Calculated properties

wurtzite aluminum nitride (space group P63mc, No. 186), (N_i–Si_Al) defect complex, charge +1, spin 1/2, about Cs symmetry, nucleus: Al with 5 N at 1.90 to 2.17 Å, 2.17 Å from the atom with the most spin by DD-PBE0 on HSE06 geometries (remark: the isotropic part lacks core polarization) => ²⁷Al isotropic hyperfine coupling constant -6.28 MHz, ²⁷Al anisotropic hyperfine constant b (A∥ = a + 2b) 0.51 MHz
α-alumina, (La_Al–Ga_Al) defect complex, charge +1, spin 1/2, about C1 symmetry, nucleus: Al with 6 O at 1.83 to 1.95 Å, 1.92 Å from the atom with the most spin by DD-PBE0 on HSE06 geometries (remark: the isotropic part lacks core polarization) => ²⁷Al isotropic hyperfine coupling constant -13.5 MHz, ²⁷Al anisotropic hyperfine constant b (A∥ = a + 2b) 2.17 MHz